Be₃HNi₅ [No. 123] / phonons alone in r2SCAN, at 300 K / electron MFP at 300 K from r²SCAN: 17.2 nm
C₂NbTa [No. 194] / phonons alone in r2SCAN, at 300 K / electron MFP at 300 K from r²SCAN: 4.8 nm
CoSnTh [No. 189] / phonons alone in r2SCAN, at 300 K / electron MFP at 300 K from r²SCAN: 8.7 nm
PbPt₅Si [No. 123] / phonons alone in r2SCAN, at 300 K / electron MFP at 300 K from r²SCAN: 18.2 nm
La2MgSi2Te2 [P-3m1] / phonons alone in r2SCAN, at 300 K / electron MFP at 300 K from r²SCAN: 7.6 nm
LiAl3 [P63/mmc] / phonons alone in r2SCAN, at 300 K / electron MFP at 300 K from r²SCAN: 13.1 nm
As₂Cu₂Li₂Sr [No. 166] / phonons alone in r2SCAN, at 300 K / electron MFP at 300 K from r²SCAN: 16.9 nm
Nb2Te [P4/nmm] / phonons alone in r2SCAN, at 300 K / electron MFP at 300 K from r²SCAN: 2.6 nm